Calculated properties

## monoclinic Na2BaCeCl8 (space group P2/m, no. 10)
r2SCAN+rVV10 results
E_hull: 65 meV atom⁻¹
crystal binding energy relative to isolated atoms: 3.98 eV per atom
density: 3.11 g/cm3

## TlFe2Br8 (space group C2/m)
r2SCAN+U+rVV10 results
electron DOS effective mass: 4.4 m_0
NC (300 K): 2.3e+20 per cm³
spacing of the two lowest conduction bands in the spin channel of the CBM: 0.70 eV
hole effective mass: 3.1 m_0
m*_DOS,h: 4.5 m_0
hole effective density of states (Nv) at room temperature: 2.4e+20 per cm³